| compound | symmetry | method | result |
|---|---|---|---|
| CaCuO2 | Cmcm | rev-vdW-DF2 | calculated density 4.48 g cm⁻³; D(EF) 0.176 per eV per atom |
| Ca4NiO6 | R-3c | r2SCAN | calculated density 3.96 g cm⁻³; signed distance to the hull of all other phases (positive above) -9 meV per atom; cohesion energy 5.37 eV atom⁻¹ |
| Cs2TlBiF6 | No. 148 | r2SCAN+rVV10 | calculated density 5.87 g cm⁻³; cohesion energy 3.82 eV atom⁻¹ |
| LuThO3I | No. 129 | optB86b-vdW | calculated density 8.59 g cm⁻³; signed distance to the hull of all other phases (positive above) 17 meV per atom |
| Cs2InBiH2 | Imm2 | r2SCAN+rVV10 | calculated density 5.34 g cm⁻³; signed distance to the hull of all other phases (positive above) -43 meV per atom; cohesion energy 2.31 eV atom⁻¹ |
| NbZn2 | No. 227 | r2SCAN | calculated density 8.39 g cm⁻³; signed distance to the hull of all other phases (positive above) -28 meV per atom; cohesion energy 3.34 eV atom⁻¹; D(EF) 0.39 per eV per atom |
| LaCrF6 | No. 148 | r2SCAN | calculated density 5.38 g cm⁻³; signed distance to the hull of all other phases (positive above) 43 meV per atom; cohesion energy 5.35 eV atom⁻¹ |
| CsPH2 | No. 38 | r2SCAN+rVV10 | calculated density 3.20 g cm⁻³; signed distance to the hull of all other phases (positive above) -65 meV per atom; cohesion energy 2.65 eV atom⁻¹ |